Calculations on the reaction [C5H14NSi]* + Cu(hfac)2 → hfac* + [C5H14NSi]Cu(hfac)* (Cu(hfac)2 = bis(hexafluoroacetylacetonato)copper) at a full inhibitor layer of (dimethylamino)trimethylsilane (bound by SiMe3(NMe2) → SiC5H14N* + ½ H2; 1.9 per nm²) on clean (0001) surface of ruthenium (cell footprint 1.57 nm²) with optB88-vdW//r²SCAN+rVV10 (remark: not checked against measurements) yield an E(adsorbed products) − E(separated reactants) of -1.85 eV.
Calculations on the reaction O-H* + HfCl4 → O-HfCl3* + HCl on rutile SnO2(110) with 4.7 nm⁻² terminal OH and 4.7 nm⁻² bridging OH (cell footprint 1.29 nm²) with HSE06-D3(BJ)//r²SCAN+rVV10 (remark: not checked against measurements; sensitive to the slab's thickness) yield an E(adsorbed products) − E(separated reactants) of -1.42 eV, an energy of the separated products relative to the separated reactants of -1.00 eV and a desorption energy E_des of the gas-phase product of 0.41 eV.
With ωB97M-V//r²SCAN+rVV10, we obtain for the reaction Ru(acac)2(CO)2 → Ru(acac)2(CO)* + CO (Ru(acac)2(CO)2 = bis(acetylacetonato)dicarbonylruthenium) on a-Al2O3 with a surface OH coverage of 7.2 per nm² (cell footprint 2.22 nm²) (remark: not checked against measurements; one patch of a glass that a learned potential made; the slab has a lower form) an energy of the separated products relative to the separated reactants of -0.45 eV.
Calculations on the reaction Co(C5H5)(CO)* + H2 → Co(C5H5)(CO)(H2) (which leaves the surface, with the co-reactant's H-H bond parted) on amorphous Si3N4 with 4.3 NH2 and 4.3 NH per nm², carrying the product of CoCp(CO)2 → Co(C5H5)(CO)* + CO (1.16 nm² cell) with r²SCAN+rVV10 (remark: not checked against measurements; a structure isn't fully relaxed; its edge-sharing tetrahedra may be unusually reactive; one patch of a glass that a learned potential made; the precursor's own reaction is doubtful; the slab has a lower form) yield an E(adsorbed products) − E(separated reactants) of -0.25 eV, an energy of the separated products relative to the separated reactants of 0.30 eV and a desorption energy E_des of the gas-phase product of 0.55 eV.
Calculations on the reaction [C4H10O3P]* + Ru(tmm)(CO)3 → [C4H10O3P]Ru(tmm)(CO)2* + CO (Ru(tmm)(CO)3 = tricarbonyl(trimethylenemethane)ruthenium) at a full inhibitor layer of butylphosphonic acid (bound by BuPO3H2 + OH* → PC4H10O3* + H2O; 3.4 per nm²) on amorphous MoO3 slab with a surface OH density of 4.1 per nm², modeling the native oxide on molybdenum (cell footprint 1.46 nm²) with rev-vdW-DF2//r²SCAN+rVV10 (remark: not checked against measurements; one patch of a glass that a learned potential made) yield an E(adsorbed products) − E(separated reactants) of 1.10 eV and an energy of the separated products relative to the separated reactants of 1.20 eV.
Calculations on the reaction RuO4 → RuO3* + O* at a full inhibitor layer of 2,2,6,6-tetramethyl-3,5-heptanedione (enol) (bound by Hthd → C11H19O2* + ½ H2; 1.7 per nm²) on bare TiN(100) (1.78 nm² cell) with rev-vdW-DF2//r²SCAN+rVV10 (remark: not checked against measurements; its electronic state is in doubt; other bonds change too) yield an E(adsorbed products) − E(separated reactants) of -7.33 eV.
Calculations on the reaction Cl* + MoF6 → F* + MoF5Cl on chlorinated monoclinic HfO2(-111), with 2.3 terminal Cl and 6.9 bridging Cl per nm² (1.31 nm² cell) with optB88-vdW//r²SCAN+rVV10 (remark: not checked against measurements; includes the strain of a crowded layer) yield an E(adsorbed products) − E(separated reactants) of -0.48 eV, an energy of the separated products relative to the separated reactants of -0.03 eV and a desorption energy E_des of the gas-phase product of 0.46 eV.
Calculations on the reaction N-H* + MoCl5 → N-MoCl4* + HCl on NH2- and H-passivated Si(100)-(2×1) with one of each on every dimer and the NH2 groups lined up on a single side of the row (cell footprint 1.18 nm²) with HSE06-D3(BJ)//r²SCAN+rVV10 (remark: not checked against measurements; its electronic state is in doubt; other bonds change too) yield an energy of the separated products relative to the separated reactants of -0.65 eV.
With RPBE//r²SCAN+rVV10, we obtain for the reaction Ru(acac)3 → C15H20O6Ru* + H* (by C-H scission; Ru(acac)3 = tris(acetylacetonato)ruthenium) on disordered RuO2/Ru(0001) with 3.8 OH nm⁻², a stand-in for ruthenium's native oxide (cell footprint 1.57 nm²) (remark: not checked against measurements; a product has no bond to the surface, and might desorb; its electronic state is in doubt; one patch of a glass that a learned potential made) a reaction energy from the separated reactants to the adsorbed products, with the surface annealed of 1.12 eV.
Calculations on the reaction O-H* + Ru(cymene)(chd) → O-Ru(cymene)(chd·H)* (Ru(cymene)(chd) = (1,3-cyclohexadiene)(p-cymene)ruthenium) on a-Ta2O5 with a surface OH coverage of 4.7 per nm² (cell footprint 1.27 nm²) with optB88-vdW//r²SCAN+rVV10 (remark: not checked against measurements; one patch of a glass that a learned potential made; other bonds change too; the slab has a lower form) yield an E(adsorbed products) − E(separated reactants) of -1.40 eV.
Calculations on the reaction CoCp(CO)2 → Co(CO)2* + C5H5* (CoCp(CO)2 = dicarbonyl(cyclopentadienyl)cobalt) at a full inhibitor layer of aniline (bound by aniline → C6H6N* + ½ H2; 2.0 per nm²), less one molecule per cell, on clean (0001) surface of cobalt (cell footprint 1.47 nm²) with r²SCAN+rVV10 (remark: not checked against measurements; other bonds change too) yield an E(adsorbed products) − E(separated reactants) of -1.64 eV.
With r²SCAN+rVV10, we obtain for the reaction Ru(tmm)(CO)3 → Ru(tmm)(CO)2* + CO* (Ru(tmm)(CO)3 = tricarbonyl(trimethylenemethane)ruthenium) at a full inhibitor layer of isopropanol (bound by iPrOH → C3H7O* + ½ H2; 3.4 per nm²), less one molecule per cell, on clean (111) surface of copper (cell footprint 1.48 nm²) (remark: not checked against measurements; the inhibitors move aside, over an unknown barrier) an E(adsorbed products) − E(separated reactants) of -0.91 eV.